Simulation summary

Q: What does DFT (PBEsol) give for Mg2SeTe in Pmn21, no. 31?
A: The relative permittivity ε_r (electronic contribution, averaged over directions) is 5.277 and the polarization-averaged long-wavelength refractive index is 2.297.

Task: estimate the r2SCAN+rVV10 result for the (001) face of wulfenite (MoO4Pb) in I41/a, no. 88 (15.4 Å film).
Answer: surface energy σ 0.5 J m-2

Q: What does PW91 give for rock-salt OSr in Fm-3m, no. 225?
A: The calculated E_g is 3.3 eV.
As measured, it has a band gap of 6.0 eV.

Task: estimate the DFT (PBEsol) result for the (100) surface of BaSrTiHfO6 in I-4 (5.7 Å film).
Answer: surface energy σ 1.0 J m-2